monoclinic strontium calcium bromide (SrCaBr4) (No. 10) by r2SCAN+D3(BJ) -> highest zone-centre vibration of the computed cell 219.6 cm⁻¹
tetragonal La-Ag-Zn compound La4Ag3Zn (No. 123), under 8 GPa by DFT-r2SCAN (remark: without LO-TO splitting) -> highest zone-center phonon frequency 143 cm-1
monoclinic AsCl2F (No. 8), under 1.5 GPa by rVV10 (remark: without LO-TO splitting) -> highest zone-center phonon frequency 477 cm-1
rhombohedral CdSeSnTe (No. 160), cell parameters taken from CdZnSeTe by DFT-PBEsol (remark: doubtful: a control may not isolate what it is meant to, or may not be quite as described) -> mean distance to the nearest neighbour 2.827 Å, mean distance from the Sn site to its 4 nearest neighbours 3.000 Å